Computed values

We ran r2SCAN+rVV10 on the band of the Ge-H stretch of GeH bonded to Ge and two Si (2 modes per cell) at the reacting site after the step H* + H* → H2(g) (with one atom from each of two neighbouring top atoms that aren't dimerised (GeH-H and GeH-H); each site atom also has an outer H) on H-covered Si(001)-2×1 (2.4 nm² cell) (remark: the product may have lower forms) and found that its mean bond distance of the stretching bonds is 1.538 angstrom and its Cartesian interatomic force constant along the bond is 15.2 eV/Å².